DFT results

According to r²SCAN+U, AlTi15O32 [Amm2] (remark: the magnetic order is undecided) has a largest atomic moment of 0.16 μB, a magnetisation of 0.02 T and a lead of parallel spins over the best other order of 0.0 meV per magnetic atom.
In the lab, ZnFe2O4 (Fd-3m) shows an ordered moment of 4 μB (for Fe, 4.2 K). In the lab, ZnFe2O4 (spinel, Fd-3m) shows a saturation magnetisation of 0.197 T (film, nanostructure, sputtered, annealed 400 C in air, nanocrystalline, cation-disordered, field in plane). According to r²SCAN+U, ZnFe2O4 (zinc iron oxide) [P2_1/m] has a largest atomic moment of 3.76 μB, a magnetisation of 0.00 T and a lead of parallel spins over the best other order of -219 meV per magnetic atom.
According to r²SCAN+rVV10, Cs2TlUCl6 [P2_1/c] (remark: the magnetic order is undecided) has a largest atomic moment of 2.69 μB, a magnetisation of 0.10 T and a lead of parallel spins over the best other order of 0.0 meV per magnetic atom.
According to r²SCAN+rVV10, NaBi4S7 [R-3m] (remark: the magnetic order is undecided) has a largest atomic moment of 0.18 μB, a magnetisation of 0.03 T, a size of the spin polarisation at Fermi level of 28 % and a lead of parallel spins over the best other order of 0.0 meV per magnetic atom.
At the r²SCAN level, ZrFeSi2 [Pbam] shows a largest atomic moment of 2.10 μB, a magnetisation of 0.00 T, a size of the spin polarisation at Fermi level of 0.00 % and a lead of parallel spins over the best other order of -14 meV per magnetic atom.
According to r²SCAN, LiNb8O10 [Pmmm] (remark: the magnetic order is undecided) has a largest atomic moment of 0.26 μB, a magnetisation of 0.00 T, a size of the spin polarisation at Fermi level of 0.00 % and a lead of parallel spins over the best other order of -3 meV per magnetic atom.
According to r²SCAN, AgReO3 [Pn-3] (remark: the magnetic order is undecided) has a largest atomic moment of 0.13 μB, a magnetisation of 0.06 T, a size of the spin polarisation at Fermi level of 18 % and a lead of parallel spins over the best other order of 2 meV per magnetic atom.
According to r²SCAN+U, CuMg11Ni12O24 [Cm] has a largest atomic moment of 1.69 μB, a magnetisation of 0.00 T and a lead of parallel spins over the best other order of -95 meV per magnetic atom.
At the r²SCAN level, MgCo8CdB8 [P2/c] shows a largest atomic moment of 0.96 μB, a magnetisation of 0.00 T, a size of the spin polarisation at Fermi level of 0.00 % and a lead of parallel spins over the best other order of -32 meV per magnetic atom.
According to HSE, Gd4Si3O12 [I-43d] (remark: the magnetic order is undecided) has a largest atomic moment of 6.86 μB, a magnetisation of 0.32 T and a lead of parallel spins over the best other order of 0.0 meV per magnetic atom.
At the r²SCAN level, AgMoO3 [R-3c] shows a largest atomic moment of 0.11 μB, a magnetisation of 0.04 T and a size of the spin polarisation at Fermi level of 8 %.
At the r²SCAN level, Ni2Pt3 [P-1] shows a largest atomic moment of 1.11 μB, a magnetisation of 0.00 T, a size of the spin polarisation at Fermi level of 0.00 % and a lead of parallel spins over the best other order of -5 meV per magnetic atom.